First-principles data

Task: estimate the BEEF-vdW on rev-vdW-DF2 geometries result for an ordered monolayer of the phosphonic acid C8H19O3P (R-PO(OH)2 → RPO3H* + ½ H2, R = octyl) on clean Ir(111) (coverage 4.49 molecules nm⁻², 2 per surface cell) (remark: not checked against measurements).
Answer: work function of the uncoated surface 5.72 eV

Q: What does LAK on r2SCAN geometries give for an O atom (bonded to 3 In and 1 Zn; 3.71 Å from the defect) at an O vacancy holding two H (charge 0; as two H on metals; the missing O was bonded to 4 In; nearest metals In at 2.1 Å, In at 2.2 Å, In at 2.7 Å, In at 3.0 Å and In at 3.5 Å) in amorphous In-Zn-O with In:Zn = 2:1 (remark: such values missed their lab check; a learned potential made the glass; the structure isn't a minimum in HSE06; the sign means little, as η is near 1)?
A: The quadrupole coupling C_Q of ¹⁷O is 2.49 MHz.

Task: estimate the PBEsol on HSE06 geometries result for Ga on Al's site in alpha-Al2O3 (space group R-3c) (charge -1, spin 1/2, about C3 symmetry, nucleus: Al with 6 O at 1.81 to 1.99 Å, 3.67 Å from the atom with the most spin, mean of 3 alike) (remark: this charge is never the stable one; the isotropic part lacks core polarization).
Answer: isotropic ²⁷Al hyperfine coupling a 14.6 MHz and axial ²⁷Al hyperfine coupling b (A∥ = a + 2b) 0.36 MHz

Task: estimate the HISS result for an N dangling bond (backed by two Si and one Ga) near the interface of Si3N4 on the polar faces of GaN (1.1 Å into the amorphous Si3N4 from interface 1, the Ga face, (0001), of GaN against Si3N4) (remark: one site in one model; the same calculation in HSE06 missed its lab check).
Answer: transition level above valence band of GaN (+1/0) 1.57 eV and transition level above valence band of GaN (0/-1) 1.92 eV

Q: What does r²SCAN give for an O atom (bonded to 1 In and 3 Ga; to 1 In and 2 Ga without the defect; 3.41 Å from the defect) at an O vacancy (charge 0; the missing O was bonded to 1 In, 1 Ga and 2 Zn; nearest metals In at 1.7 Å, Ga at 1.7 Å, Zn at 2.4 Å, Zn at 2.8 Å and In at 3.6 Å) in amorphous InGaZnO4 (remark: such values missed their lab check; a learned potential made the glass)?
A: The quadrupole coupling C_Q of ¹⁷O is 2.04 MHz and the field-gradient asymmetry η is 0.73.

Q: What does LAK on r2SCAN geometries give for a Ga atom (bonded to 6 O at 1.86 to 2.20 Å) in amorphous In-Ga-O with In:Ga = 1:2 (pristine, quenched model 1) (remark: such values missed their lab check; a learned potential made the glass)?
A: The quadrupole coupling C_Q of ⁷¹Ga is 29.4 MHz.

Task: estimate the ωB97M-V//ωB97X-D3(BJ) result for gaseous WBr2⁻ (anion of: tungsten dibromide) (remark: a ground state's spin is unsure).
Answer: ground-state spin multiplicity 6

Task: estimate the HSE06 (relaxed in HSE06) result for F_i defect in amorphous In-Ga-Zn oxide, cation ratio In:Ga:Zn = 2:1:3 (fluoride site at q = -1, F–Zn bond lengths 2.08, 2.08 and 2.37 Å, EF at the CBM, referenced to ½F₂) (remark: a learned potential made the glass; not checked against measurements; one site in one model).
Answer: formation energy (charge -1) -2.76 eV

Task: estimate the HSE06//r2SCAN+rVV10 result for the reaction HF(g) → HF(surface, split or whole) on initially bare monoclinic HfO2(-111), after adsorbing 5.3 HF per nm² (1.31 nm² cell) (remark: not checked against measurements; a rebuilt layer, which a real surface needn't reach).
Answer: mean reaction energy (from zero up to this coverage) -1.68 eV and mean reaction energy (from 3.1 per nm² up to this coverage) -1.46 eV

Q: What does ωB97M(2)//PBE0-D3(BJ) give for the gas-phase reaction Si2H6 → SiH3SiH + H2 (remark: not checked against measurements)?
A: The reaction enthalpy at 298 K is 236.8 kJ/mol.

Task: estimate the HSE06 result for V_O near the interface of orthorhombic Hf₀.₅Zr₀.₅O₂ with its (100) face on amorphous SiO₂ (site 5.9 Å inside orthorhombic Hf₀.₅Zr₀.₅O₂, counted from interface 1, coordinated to 1 Hf and 2 Zr) (remark: one site in one model).
Answer: net spin moment (charge state 0) 0.00 μB and shortest distance across the vacancy, Hf-Zr (charge state 0) 3.43 Å

Q: What does r²SCAN give for substitutional Pd on the Ta site in amorphous TaN (site average) (remark: a learned potential made the glass)?
A: The Bader charge of Pd is -0.11 e, the Bader volume of Pd is 16.6 Å³, the magnetic moment of Pd is 0.0 μB and the distance from Pd to its nearest atom is 2.14 Å.

Task: estimate the HSE06 result for Ir on the Ga site (Ir_Ga) in β-gallia (4i lattice site, nearest-neighbour shell of 6 O atoms, mean separation 2.00 Å).
Answer: highest stable charge 2 e and lowest stable charge 0.00 e

Task: estimate the transition-state theory on optB88-vdW//r2SCAN+rVV10 (no better than guessing on published processes) result for the initial uptake of Mo(C6H6)2 after the inhibitor bis(dimethylamino)dimethylsilane (100 Pa; a full layer wherever it stays) on bare TiN(100) versus amorphous Al2O3 with 7.2 OH per nm² (precursor at 10 Pa) (remark: r2SCAN+rVV10 missed its lab check on sticking probabilities; first steps on ideal surfaces, not a film's selectivity; one patch of a glass that a learned potential made; the slab has a lower form; this approach missed its lab check on selectivity; uptake on TiN(100) is rough).
Answer: log10 of the uptake rate on TiN(100) over that on Al2O3 (150 °C) 3.9

Q: What does optB88-vdW//r2SCAN+rVV10 give for the reaction [C2H3O2]* + Ru(EtCp)(NC4H4) → EtCp* + [C2H3O2]Ru(NC4H4)* (Ru(EtCp)(NC4H4) = (ethylcyclopentadienyl)(pyrrolyl)ruthenium) at a full inhibitor layer of acetic acid (bound by AcOH → C2H3O2* + ½ H2; 7.6 per nm²), less one molecule per cell, on clean Ru(0001) (simulation cell cross-section 1.57 nm²) (remark: not checked against measurements; from a constrained structure, not a true saddle)?
A: The transition-state energy (relative to the separated reactants) is 4.26 eV and the activation barrier (from the adsorbed state) is 5.04 eV.

Q: What does TASK on r2SCAN geometries give for InAs (F-43m) with Zn on 1.56% of the In sites (2.8×10²⁰ cm⁻³) (periodic array of neutral dopants, at the undoped r2SCAN+rVV10 lattice, no spin-orbit coupling) (remark: not checked against measurements)?
A: The band velocity relative to the undoped band's (corrected for the array's band folding, at the Fermi surface) is 0.98, the spectral weight kept by the unfolded band (at the Fermi surface) is 98 %, the share of the band on Zn (at the Fermi surface) is 1.0 % and the share of the band on the replaced atom before doping (at the Fermi surface) is 0.4 %.